According to r²SCAN, LuInSe2 (lutetium indium selenide) in Cm has a mass density of 6.736 g/cm3, a mean distance to the closest neighbouring atom of 2.922 Å, a lattice constant a of 6.982 Å, a length of lattice vector b of 4.031 Å, a cell length c of 8.181 Å and a conventional-cell β of 106.5 °.